a photovoltaic cell's simulation (drift-diffusion, with HSE06's gap and AMSET on r²SCAN's bands) gives tetragonal CuZnSiPSe<sub>2</sub> (No. 122) (light: 638, lifetime: 1, gap: HSE06, bands: semilocal) an optical-to-electrical conversion efficiency under 638 nm laser irradiation of 49.4 %, an open-circuit photovoltage under laser excitation at 638 nm of 1.38 V, a short-circuit responsivity under a 638 nm laser of 469 mA/W and a FF under 638 nm laser irradiation of 76 %.